RuCo2Ir2ZnGa2 (space group P4mm); DFT (r2SCAN); mean atomic volume: 13.1 Å³/atom
PdCaP (space group P6_3/mmc, #194); TM; mean atomic volume: 19.5 Å³/atom
Ti3Ta2ZrGe2Si (space group Amm2, #38); rSCAN; DOS near E_F (about ±0.2 eV): 0.311 states/eV per atom
Hf2NbFe4Ge4 (space group Immm); DFT-PBEsol; total magnetic moment per atom: 0.39 μ_B/atom